With DFT-r2SCAN, we obtain for U2Os2Zn (space group Immm) a real part of the dielectric constant at a wavelength of 633 nm of 6.9 and an ε2 at 633 nm of 28. Calculations on CuIrS₄ (space group P2₁/c) with DFT-r2SCAN yield a real part of the dielectric constant at a wavelength of 633 nm of 5.2 and an ε2 at 633 nm of 13. With DFT-r2SCAN, we obtain for SrGa3Al (space group I4mm) a real part of the dielectric constant at a wavelength of 633 nm of 1.6 and an ε2 at 633 nm of 27. Calculations on Th₂OsI₂ (space group R-3m) with r²SCAN+rVV10 yield a real part of the dielectric constant at a wavelength of 633 nm of 12 and an ε2 at 633 nm of 4.1. Calculations on TiMo₂Se₄S₂ (space group P3m1) with r²SCAN+rVV10 yield a real part of the dielectric constant at a wavelength of 633 nm of 15 and an ε2 at 633 nm of 5.9. Calculations on Pd₈AgGa₂ (space group C2/m) with DFT-r2SCAN yield a real part of the dielectric constant at a wavelength of 633 nm of -7.3 and an ε2 at 633 nm of 17. With DFT-r2SCAN, we obtain for AgSn₂ (space group I4/mmm) a real part of the dielectric constant at a wavelength of 633 nm of -36 and an ε2 at 633 nm of 29. With DFT-r2SCAN, we obtain for YbTaRu2 (space group P4/mmm) a real part of the dielectric constant at a wavelength of 633 nm of 9.0 and an ε2 at 633 nm of 26. Calculations on YAuZn₂Al (space group Imm2) with DFT-r2SCAN yield a real part of the dielectric constant at a wavelength of 633 nm of -6.4 and an ε2 at 633 nm of 11. Calculations on full-Heusler Fe₂TaGa with DFT-r2SCAN yield a real part of the dielectric constant at a wavelength of 633 nm of 7.1 and an ε2 at 633 nm of 18. Calculations on Ti2Ta2C3 (space group C2/m) with DFT-r2SCAN yield a real part of the dielectric constant at a wavelength of 633 nm of 4.4 and an ε2 at 633 nm of 21. With r²SCAN+rVV10, we obtain for SrSnSb (space group Cmcm) a real part of the dielectric constant at a wavelength of 633 nm of 8.9 and an ε2 at 633 nm of 7.7. Calculations on HfTiCuZn (space group F-43m) with DFT-r2SCAN yield a real part of the dielectric constant at a wavelength of 633 nm of -0.86 and an ε2 at 633 nm of 14. Calculations on Y2CoNiSi4 (space group Amm2) with DFT-r2SCAN yield a real part of the dielectric constant at a wavelength of 633 nm of 5.8 and an ε2 at 633 nm of 15. Calculations on Hf₄ZnGaC₂ (space group P-6m2) with DFT-r2SCAN yield a real part of the dielectric constant at a wavelength of 633 nm of -0.82 and an ε2 at 633 nm of 12. Calculations on Zr3Rh2Pd (space group Cmmm) with DFT-r2SCAN yield a real part of the dielectric constant at a wavelength of 633 nm of -6.0 and an ε2 at 633 nm of 10. Calculations on Ti₆C₂O₂N (space group C2/m) with DFT-r2SCAN yield a real part of the dielectric constant at a wavelength of 633 nm of -4.8 and an ε2 at 633 nm of 16. With DFT-r2SCAN, we obtain for Cu₄P (space group I-42m) a real part of the dielectric constant at a wavelength of 633 nm of 8.5 and an ε2 at 633 nm of 21. With DFT-r2SCAN, we obtain for Ca₄ZnGa (space group P4/mmm) a real part of the dielectric constant at a wavelength of 633 nm of -9.6 and an ε2 at 633 nm of 7.4. With DFT-r2SCAN, we obtain for NbFeIrAl (space group F-43m) a real part of the dielectric constant at a wavelength of 633 nm of 13 and an ε2 at 633 nm of 22. Calculations on ScMg2Zr (space group P4/mmm) with DFT-r2SCAN yield a real part of the dielectric constant at a wavelength of 633 nm of -2.7 and an ε2 at 633 nm of 26. Calculations on SrSn₃ (space group R-3m) with DFT-r2SCAN yield a real part of the dielectric constant at a wavelength of 633 nm of -14 and an ε2 at 633 nm of 26. With DFT-r2SCAN, we obtain for Ni₆CuZn (space group P-6m2) a real part of the dielectric constant at a wavelength of 633 nm of -12 and an ε2 at 633 nm of 19. Calculations on Cr₅Os (space group P4/mmm) with DFT-r2SCAN yield a real part of the dielectric constant at a wavelength of 633 nm of 21 and an ε2 at 633 nm of 34. Calculations on NiCu₃ (space group Pmmn) with DFT-r2SCAN yield a real part of the dielectric constant at a wavelength of 633 nm of -9.7 and an ε2 at 633 nm of 20. Calculations on Ti3Ag (space group Pm-3n) with DFT-r2SCAN yield a real part of the dielectric constant at a wavelength of 633 nm of -13 and an ε2 at 633 nm of 20. Calculations on YMg₆Hf (space group Cmmm) with DFT-r2SCAN yield a real part of the dielectric constant at a wavelength of 633 nm of -3.8 and an ε2 at 633 nm of 19. Calculations on Mg₃Ir₃Ga₂ (space group Immm) with DFT-r2SCAN yield a real part of the dielectric constant at a wavelength of 633 nm of -2.9 and an ε2 at 633 nm of 13. Calculations on δ-Ni₃Sb with DFT-r2SCAN yield a real part of the dielectric constant at a wavelength of 633 nm of -4.7 and an ε2 at 633 nm of 13. With DFT-r2SCAN, we obtain for Ba₂Pd₂Ag (space group Immm) a real part of the dielectric constant at a wavelength of 633 nm of 2.4 and an ε2 at 633 nm of 13. With DFT-r2SCAN, we obtain for Zr₁₀Sn₇ (space group P-31m) a real part of the dielectric constant at a wavelength of 633 nm of 3.2 and an ε2 at 633 nm of 16. With DFT-r2SCAN, we obtain for SrPa₄O₁₀ (space group I4/mmm) a real part of the dielectric constant at a wavelength of 633 nm of 3.6 and an ε2 at 633 nm of 0.47.